First-principles data

formula & space group & system & method & remark & result \\
\hline
complex of one oxygen vacancy and 2 fluorine atoms near the m-HfO$_{2}$(001)/a-SiO$_{2}$ interface & - & a-SiO$_{2}$ side of interface 1, d = 2.0 Å & r2SCAN & one site in one model; a nearby site is lower; a lower state of another sort isn't counted; not checked against measurements & binding energy (positive if bound) relative to 2 separate atoms of interstitial F 4.7 Å into the amorphous SiO2 (Fermi level at the CBM of monoclinic HfO2) 2.26 eV \\
free-standing (111) slab of polar orthorhombic (Pca21) HfO$_{2}$ with 6 cation layers & - & 1×2 slab, polar c axis, OH⁻ and H⁺ adsorbed on the positive and negative faces respectively (2 each), 2 La-for-Hf substitution and 1 O vacancy, counts per 90 Å² cell, dopants mid-slab & LDA on r²SCAN+rVV10 geometries & not checked against measurements; sensitive to the arrangement of H; its sign can depend on which middle layer the dopants took & vacuum-level step change ΔΔE_vac (doped minus undoped, positive minus negative side of the polarisation) -0.89 eV \\
Sc- and H-doped o-ZrO$_{2}$ (Pca2₁), Sc on 3.12% of cation sites and H on 1.56% of anion sites & - & stress-free, Zr$_{31}$ScO$_{63}$H SQS supercell, one configuration & r²SCAN+rVV10 & not checked against measurements & computed energy gap (counting any defect levels) 4.36 eV \\
the reaction CHCCHC* → 2 CHC* on Ni/Si-terminated NiSi(010) (axes b < a < c) & - & - & optB88-vdW//rev-vdW-DF2 & not checked against measurements; the surface itself rearranges & reaction energy for separately adsorbed reactants and products 0.33 eV \\
reaction TiCpCl3* → TiCl3* + (Cp)* on Al-terminated Al3Ti(110) precovered with 17.1 Al per nm² & - & 1.4 nm² of surface per periodic cell & optB88-vdW//rev-vdW-DF2 & the same calculation in rev-vdW-DF2 missed its lab check on clean surfaces' barriers; the barrier may be too high, as the path starts above the reactants' lowest state; DFT didn't follow the whole path; the clean surface's value is doubtful; it binds differently on the clean surface & transition-state energy relative to that on the clean surface, both referenced to the gas phase 0.80 eV \\
splitting of chemisorbed CH$_{3}$CCHC(CH$_{2}$)O into adsorbed CH$_{2}$CCHC(CH$_{2}$)O and a hydrogen adatom on Al-terminated NiAl(100) & - & - & optB88-vdW//rev-vdW-DF2 & the same calculation in rev-vdW-DF2 missed its lab check & E$_{TS}$ − E$_{IS}$, with the adsorbed reactant as initial state 0.70 eV \\
ZrSiO4 & I41/amd & B on Zr's site & r²SCAN with HSE06 band edges + a polaron self-interaction correction & such peaks were too low in GaN; this method missed its lab check on levels & free-to-bound emission peak (radiative electron capture, initial q = 0) 3.45 eV \\
clean β-Ga$_{2}$O$_{3}$(010) slab & - & C atom (bonded to H and 2 C; one of 4 alike) of intact adsorbed HfCp(NMe2)3, surface concentration Γ = 0.73 nm⁻² & r²SCAN ΔSCF on r²SCAN+rVV10 geometries & its lab check passed, but had no case like this; the surface is metastable, as it has a lower form; partly dissociated, with a bond stretched by over 18%; a bond of the surface opens & C 1s core-level binding energy (CLBE, from the surface's pre-adsorption vacuum level, aligned to one measured peak) 289.28 eV \\